DFT results

formula  theory  remark  energy barrier for the surface reaction from the adsorbed initial state [eV]
Ta–ligand bond scission (Ta(N(CH3)2)(NH)* → Ta(NH)* + N(CH3)2*) on the N termination of ε-TaN(10-11)  optB88-vdW//rev-vdW-DF2  the same calculation in rev-vdW-DF2 missed its lab check  0.77
breakup of surface-bound CNH2 into adsorbed NH2 and a C adatom on the ruthenium/silicon-terminated (110) face of RuSi with the CsCl crystal structure  rev-vdW-DF2  this method missed its lab check; the surface itself rearranges  1.41
the reaction Mo((CH3)3CN)* → Mo(CH3C(CH2)(CH3)N)* + H* on Mo(111)  optB88-vdW//rev-vdW-DF2  the same calculation in rev-vdW-DF2 missed its lab check  0.88
Cl-transfer step from adsorbed BCl2 to the Cu(111) surface, BCl2* → BCl* + Cl*  RPBE//rev-vdW-DF2  -  0.30